First-principles data

With EAM (force field), we obtain for Co3PdFe [No. 63] an isotropic shear modulus μ (Hill approximation) of 50.15 GPa, an isotropic Young's modulus in the Voigt–Reuss–Hill (VRH) scheme of 137.3 GPa, a max. Γ phonon freq. (computed cell) of 290.2 cm⁻¹, a Poisson's ratio from the Hill-averaged bulk and shear moduli of 0.368, a vL (polycrystal) of 5.064 km s⁻¹ and a S-wave velocity of the polycrystalline material of 2.311 km s⁻¹.
Calculations on FeNi4Al [No. 12] with MACE-MPA-0 (machine-learned potential) yield an isotropic shear modulus μ (Hill approximation) of 74.38 GPa, an isotropic Young's modulus in the Voigt–Reuss–Hill (VRH) scheme of 196.1 GPa, a Poisson's ratio from the Hill-averaged bulk and shear moduli of 0.318, a vL (polycrystal) of 6.039 km s⁻¹, a S-wave velocity of the polycrystalline material of 3.119 km s⁻¹ and an elastic-constant Debye temperature TD of 460.6 K.
With MACE-MPA-0 (machine-learned potential), we obtain for TaNb3O8 [No. 71] an isotropic shear modulus μ (Hill approximation) of 72.53 GPa, an isotropic Young's modulus in the Voigt–Reuss–Hill (VRH) scheme of 197.3 GPa, a Poisson's ratio from the Hill-averaged bulk and shear moduli of 0.360, a vL (polycrystal) of 7.059 km s⁻¹, a S-wave velocity of the polycrystalline material of 3.297 km s⁻¹ and an elastic-constant Debye temperature TD of 480.2 K.
With MACE-MPA-0 (machine-learned potential), we obtain for Pt2Au2Mg3Ag [R-3m] an isotropic shear modulus μ (Hill approximation) of 24.91 GPa, an isotropic Young's modulus in the Voigt–Reuss–Hill (VRH) scheme of 68.94 GPa, an elastic modulus C11 of 128.4 GPa, an elastic modulus C12 of 76.80 GPa, an elastic modulus C13 of 77.93 GPa and an elastic modulus C33 of 175.7 GPa.
Calculations on CrMnSb2O8 [Cmmm] with PET-OMat-S (machine-learned potential) (remark: not the ground state) yield an isotropic shear modulus μ (Hill approximation) of 85.78 GPa, an isotropic Young's modulus in the Voigt–Reuss–Hill (VRH) scheme of 219.1 GPa, a Poisson's ratio from the Hill-averaged bulk and shear moduli of 0.277, a vL (polycrystal) of 6.957 km s⁻¹, a S-wave velocity of the polycrystalline material of 3.862 km s⁻¹ and an elastic-constant Debye temperature TD of 567.2 K.
Calculations on TlAlPo2 [No. 140] with DFT (PBEsol) yield an isotropic shear modulus μ (Hill approximation) of 15.36 GPa, an isotropic Young's modulus in the Voigt–Reuss–Hill (VRH) scheme of 38.93 GPa, an elastic modulus C11 of 38.25 GPa, an elastic modulus C12 of 19.60 GPa, an elastic modulus C13 of 19.46 GPa and an elastic modulus C33 of 63.63 GPa.
With PET-OMat-S+D3(BJ) (machine-learned potential), we obtain for BiSbSSe2 [Pm] an isotropic shear modulus μ (Hill approximation) of 18.01 GPa, an isotropic Young's modulus in the Voigt–Reuss–Hill (VRH) scheme of 46.25 GPa, a max. Γ phonon freq. (computed cell) of 247.6 cm⁻¹, an energy relative to the composition-weighted average of Sb2SSe2 and Bi2SSe2 in their R3m forms of -1.329 meV per atom and a Poisson's ratio from the Hill-averaged bulk and shear moduli of 0.284.
Calculations on YBi2ScO6 [No. 1] with SevenNet-0 (machine-learned potential) yield an isotropic shear modulus μ (Hill approximation) of 36.78 GPa, an isotropic Young's modulus in the Voigt–Reuss–Hill (VRH) scheme of 98.81 GPa, a max. Γ phonon freq. (computed cell) of 552.6 cm⁻¹, an energy relative to the composition-weighted average of Y3ScO6 and Bi3ScO6 in their R-3 forms of 6.869 meV per atom, a Poisson's ratio from the Hill-averaged bulk and shear moduli of 0.343 and a vL (polycrystal) of 4.719 km s⁻¹.
Calculations on InYZn [P-62m] with PET-OMAD-S (machine-learned potential) yield an isotropic shear modulus μ (Hill approximation) of 36.31 GPa, an isotropic Young's modulus in the Voigt–Reuss–Hill (VRH) scheme of 92.51 GPa, an elastic modulus C11 of 108.0 GPa, an elastic modulus C12 of 40.45 GPa, an elastic modulus C13 of 56.44 GPa and an elastic modulus C33 of 91.25 GPa.
Calculations on Zr4Cu4SiGe3As4 [No. 121] with PET-OMat-S (machine-learned potential) yield an isotropic shear modulus μ (Hill approximation) of 65.84 GPa, an isotropic Young's modulus in the Voigt–Reuss–Hill (VRH) scheme of 166.5 GPa, a max. Γ phonon freq. (computed cell) of 275.1 cm⁻¹, an energy relative to the composition-weighted average of ZrCuGeAs and ZrCuSiAs in their P4/nmm forms of 3.120 meV per atom, a Poisson's ratio from the Hill-averaged bulk and shear moduli of 0.264 and a vL (polycrystal) of 5.322 km s⁻¹.
Calculations on La2PdN2 [No. 139] with r2SCAN meta-GGA yield an isotropic shear modulus μ (Hill approximation) of 53.48 GPa, an isotropic Young's modulus in the Voigt–Reuss–Hill (VRH) scheme of 139.1 GPa, a Poisson's ratio from the Hill-averaged bulk and shear moduli of 0.301, a vL (polycrystal) of 4.948 km s⁻¹, a S-wave velocity of the polycrystalline material of 2.642 km s⁻¹ and an elastic-constant Debye temperature TD of 336.1 K.
With PET-MAD-S 1.6 (machine-learned potential), we obtain for AuZn5 [No. 11] (remark: doubtful) an isotropic shear modulus μ (Hill approximation) of 15.67 GPa, an isotropic Young's modulus in the Voigt–Reuss–Hill (VRH) scheme of 44.39 GPa, a Poisson's ratio from the Hill-averaged bulk and shear moduli of 0.416, a vL (polycrystal) of 3.334 km s⁻¹, a S-wave velocity of the polycrystalline material of 1.261 km s⁻¹ and an elastic-constant Debye temperature TD of 173.8 K.
With PET-MAD-S 1.6 (machine-learned potential), we obtain for Sn3Si4C3 [No. 8] an isotropic shear modulus μ (Hill approximation) of 61.63 GPa, an isotropic Young's modulus in the Voigt–Reuss–Hill (VRH) scheme of 156.2 GPa, a Poisson's ratio from the Hill-averaged bulk and shear moduli of 0.268, a vL (polycrystal) of 6.184 km s⁻¹, a S-wave velocity of the polycrystalline material of 3.483 km s⁻¹ and an elastic-constant Debye temperature TD of 453.2 K.
With PET-OMAD-S (machine-learned potential), we obtain for Hf4RhCu [No. 123] an isotropic shear modulus μ (Hill approximation) of 50.58 GPa, an isotropic Young's modulus in the Voigt–Reuss–Hill (VRH) scheme of 134.0 GPa, an elastic modulus C11 of 191.5 GPa, an elastic modulus C12 of 92.93 GPa, an elastic modulus C13 of 106.8 GPa and an elastic modulus C33 of 155.5 GPa.
Calculations on YMoN3 [No. 11] with PET-OMAD-S (machine-learned potential) yield an isotropic shear modulus μ (Hill approximation) of 48.32 GPa, an isotropic Young's modulus in the Voigt–Reuss–Hill (VRH) scheme of 129.1 GPa, a Poisson's ratio from the Hill-averaged bulk and shear moduli of 0.336, a vL (polycrystal) of 6.266 km s⁻¹, a S-wave velocity of the polycrystalline material of 3.116 km s⁻¹ and an elastic-constant Debye temperature TD of 420.8 K.
Calculations on tribarium tungstate [No. 14] with PET-OMat-S (machine-learned potential) yield an isotropic shear modulus μ (Hill approximation) of 32.13 GPa, an isotropic Young's modulus in the Voigt–Reuss–Hill (VRH) scheme of 86.47 GPa and a Poisson's ratio from the Hill-averaged bulk and shear moduli of 0.346.
With MACE-MPA-0 (machine-learned potential), we obtain for RuCo3Ni3Zn [No. 42] an isotropic shear modulus μ (Hill approximation) of 94.32 GPa, an isotropic Young's modulus in the Voigt–Reuss–Hill (VRH) scheme of 243.0 GPa, a max. Γ phonon freq. (computed cell) of 243.7 cm⁻¹, an energy relative to the composition-weighted average of RuNi6Zn and RuCo6Zn in their P4/mmm forms of 1.557 meV per atom, a Poisson's ratio from the Hill-averaged bulk and shear moduli of 0.288 and a vL (polycrystal) of 5.863 km s⁻¹.
Calculations on La2Cu3Ga6 [No. 189] with PET-OMat-S (machine-learned potential) yield an isotropic shear modulus μ (Hill approximation) of 32.94 GPa, an isotropic Young's modulus in the Voigt–Reuss–Hill (VRH) scheme of 85.72 GPa, an elastic modulus C11 of 124.3 GPa, an elastic modulus C12 of 51.14 GPa, an elastic modulus C13 of 50.62 GPa and an elastic modulus C33 of 97.56 GPa.
Calculations on AuRhGeSeS3 [No. 12] with MACE-MPA-0 (machine-learned potential) yield an isotropic shear modulus μ (Hill approximation) of 30.00 GPa, an isotropic Young's modulus in the Voigt–Reuss–Hill (VRH) scheme of 80.50 GPa, a max. Γ phonon freq. (computed cell) of 349.1 cm⁻¹, an energy relative to the composition-weighted average of AuRhGeS4 and AuRhGeSe4 in their Imma forms of 1.716 meV per atom, a Poisson's ratio from the Hill-averaged bulk and shear moduli of 0.342 and a vL (polycrystal) of 4.371 km s⁻¹.
Calculations on MoCo3Ni4 [I4/mmm] with EAM (force field) yield an isotropic shear modulus μ (Hill approximation) of 49.45 GPa, an isotropic Young's modulus in the Voigt–Reuss–Hill (VRH) scheme of 134.6 GPa, an elastic modulus C11 of 178.8 GPa, an elastic modulus C12 of 159.2 GPa, an elastic modulus C13 of 149.9 GPa and an elastic modulus C33 of 181.8 GPa.
Calculations on Cu2Ni4Pd [Cm] with EAM (force field) yield an isotropic shear modulus μ (Hill approximation) of 61.18 GPa, an isotropic Young's modulus in the Voigt–Reuss–Hill (VRH) scheme of 160.6 GPa, a max. Γ phonon freq. (computed cell) of 269.2 cm⁻¹, an energy relative to the composition-weighted average of Cu2Pd5 and Cu2Ni5 in their C2/m forms of 27.66 meV per atom, a Poisson's ratio from the Hill-averaged bulk and shear moduli of 0.312 and a vL (polycrystal) of 4.875 km s⁻¹.
With PET-MAD-S 1.6 (machine-learned potential), we obtain for TiTa2Ge2 [No. 127] an isotropic shear modulus μ (Hill approximation) of 97.84 GPa, an isotropic Young's modulus in the Voigt–Reuss–Hill (VRH) scheme of 243.0 GPa, an elastic modulus C11 of 283.1 GPa, an elastic modulus C12 of 96.58 GPa, an elastic modulus C13 of 97.05 GPa and an elastic modulus C33 of 264.4 GPa.
Calculations on K2CdSnS4 [No. 5] with MACE-MPA-0 (machine-learned potential) yield an isotropic shear modulus μ (Hill approximation) of 9.46 GPa, an isotropic Young's modulus in the Voigt–Reuss–Hill (VRH) scheme of 24.85 GPa, a Poisson's ratio from the Hill-averaged bulk and shear moduli of 0.314, a vL (polycrystal) of 3.387 km s⁻¹, a S-wave velocity of the polycrystalline material of 1.764 km s⁻¹ and an elastic-constant Debye temperature TD of 189.4 K.
Calculations on Hf3ZrSe4H8 [No. 160] with DFT (PBEsol) yield an isotropic shear modulus μ (Hill approximation) of 75.53 GPa, an isotropic Young's modulus in the Voigt–Reuss–Hill (VRH) scheme of 185.5 GPa, an elastic modulus C11 of 241.3 GPa, an elastic modulus C12 of 66.91 GPa, an elastic modulus C13 of 38.25 GPa and an elastic modulus C33 of 252.5 GPa.